Simulation summary

crystal, symmetry, theory, result
tetragonal Mg2MoO4, P4_122, r2SCAN+U, mean vibrational wavenumber of the Mg sublattice 337 cm⁻¹; mean vibrational wavenumber of the Mo sublattice 237 cm⁻¹; mean vibrational wavenumber of the O sublattice 455 cm⁻¹
tetragonal Cs2H4Mg, I4/mmm, DFT (r2SCAN), mean vibrational wavenumber of the Cs sublattice 64 cm⁻¹; mean vibrational wavenumber of the Mg sublattice 214 cm⁻¹; mean vibrational wavenumber of the H sublattice 770 cm⁻¹
rhombohedral AsOYZn, R-3m, DFT (r2SCAN), mean vibrational wavenumber of the Y sublattice 165 cm⁻¹; mean vibrational wavenumber of the Zn sublattice 147 cm⁻¹; mean vibrational wavenumber of the As sublattice 176 cm⁻¹; mean vibrational wavenumber of the O sublattice 368 cm⁻¹
rhombohedral Cl3CsGe, -, r2SCAN+rVV10, mean vibrational wavenumber of the Cs sublattice 41 cm⁻¹; mean vibrational wavenumber of the Ge sublattice 143 cm⁻¹; mean vibrational wavenumber of the Cl sublattice 127 cm⁻¹
tetragonal As4GeSiZn2, I-4, DFT (r2SCAN), mean vibrational wavenumber of the Zn sublattice 152 cm⁻¹; mean vibrational wavenumber of the Ge sublattice 193 cm⁻¹; mean vibrational wavenumber of the Si sublattice 339 cm⁻¹; mean vibrational wavenumber of the As sublattice 183 cm⁻¹
monoclinic AuI4Li, P2_1/c, r2SCAN+rVV10, mean vibrational wavenumber of the Li sublattice 196 cm⁻¹; mean vibrational wavenumber of the Au sublattice 101 cm⁻¹; mean vibrational wavenumber of the I sublattice 82 cm⁻¹
monoclinic MnS6Sr5, C2/m, r2SCAN+rVV10, mean vibrational wavenumber of the Sr sublattice 126 cm⁻¹; mean vibrational wavenumber of the Mn sublattice 80 cm⁻¹; mean vibrational wavenumber of the S sublattice 202 cm⁻¹
monoclinic As3SbSn2Zn2, C2, r2SCAN+rVV10, mean vibrational wavenumber of the Zn sublattice 146 cm⁻¹; mean vibrational wavenumber of the Sn sublattice 134 cm⁻¹; mean vibrational wavenumber of the Sb sublattice 129 cm⁻¹; mean vibrational wavenumber of the As sublattice 171 cm⁻¹
3R-CaGe2, R-3m, DFT (r2SCAN), mean vibrational wavenumber of the Ca sublattice 170 cm⁻¹; mean vibrational wavenumber of the Ge sublattice 161 cm⁻¹
rhombohedral Ge2MnTe4, R-3m, r2SCAN+rVV10, mean vibrational wavenumber of the Mn sublattice 169 cm⁻¹; mean vibrational wavenumber of the Ge sublattice 126 cm⁻¹; mean vibrational wavenumber of the Te sublattice 96 cm⁻¹
orthorhombic BCuSe2, Pna2_1, DFT (r2SCAN), mean vibrational wavenumber of the Cu sublattice 138 cm⁻¹; mean vibrational wavenumber of the B sublattice 524 cm⁻¹; mean vibrational wavenumber of the Se sublattice 189 cm⁻¹
Ti2Ru3As2, R3m, DFT (r2SCAN), mean vibrational wavenumber of the Ti sublattice 245 cm⁻¹; mean vibrational wavenumber of the Ru sublattice 187 cm⁻¹; mean vibrational wavenumber of the As sublattice 185 cm⁻¹